Compound, Space group, Case, Functional, Remark, Magnetization M [μB per atom], measured
B2 MnPd, -, "(110) facet, 4.3 Å thick", r2SCAN, not the ground state, 2.4, -
cobalt metal (Co), -, "(0001) slab, around 14 Å in thickness", PBE, -, 1.7, -
vanadium(IV) oxide (VO2), -, "(001) slab, t ≈ 7 Å, outermost V atoms replaced with Mn", PBE, -, 0.6, -
monoclinic Ti4CrMoN6, "C2/m, #12", -, PBEsol, -, 0.2, -
orthorhombic MnFeNi2, "Pmmm, #47", "(110) facet, 4.2 Å thick", PBE, -, 2.1, -
CoPt, -, "(110) film, about 11 Å thick, with Pd for the outermost Pt", PBEsol, -, 1.1, -
tetragonal Ni2MnAl, "P4/mmm, #123", -, WC, -, 1.0, -
CrFe2Al, Fm-3m, "(110) surface, 5.9 Å film", PBE, doubtful, 0.3, -
orthorhombic MnCrAl2O4Cl4, "Fmm2, #42", "2D slab, 1-layer", r²SCAN+rVV10, -, 0.6, -
ilmenite nickel titanium oxide, "R-3, #148", "(0001) facet, 18.1 Å thick", LDA, -, 0.4, -
hexagonal manganese monoantimonide (MnSb), "P63/mmc, #194", "(10-10) facet, 13.8 Å thick", vdW-DF2, -, 1.6, -
MnCoF4, -, "(100) film, about 10 Å thick ({110} on the underlying tetragonal axes), with H for the outermost F", PBE+U, -, 1.3, -
tetragonal MgMnGe, "P4/nmm, #129", "(001) facet, 19.3 Å thick", PBEsol, -, 0.6, -
rhombohedral cobalt metastannate (CoSnO3), "R-3, #148", -, HSE06, -, 0.6, -
L12 VPt3, -, "(111) facet, 11.3 Å thick", PBEsol, -, 0.2, -
rock-salt europous oxide, -, -, PBE, -, 3.5, saturation moment per atom 3.4 μB (ground state)
α-elemental iron, -, "(111) facet, 8.9 Å thick", PBE, -, 2.4, -
cubic Mn2RuGe, "F-43m, #216", -, vdW-DF, doubtful, 0.5, -
manganese ditelluride (MnTe2), -, "(001) slab, t ≈ 8 Å, outermost Mn atoms replaced with Sn", LDA, -, 0.3, -
tetragonal NdNi2Si2, "I4/mmm, #139", "(100) facet, 4.0 Å thick", PBEsol, -, 0.7, -
La2MnGa6, -, "(111) film, about 10 Å thick (on the ordered crystal's own axes)", PBE, -, 0.2, -
FeVO3, R3c, -, r2SCAN, doubtful, 1.2, "FeVO3 (phase not stated): saturation moment per atom 0.03 μB (4.2 K, at 11 kG, weak net moment, vibrating coil magnetometer)"
trigonal Ba2MnCoO6, "P-3m1, #164", -, PBEsol, -, 0.2, -
C40 VSi2, P6422, "(0001) surface, 6.3 Å film", PBEsol, -, 0.3, -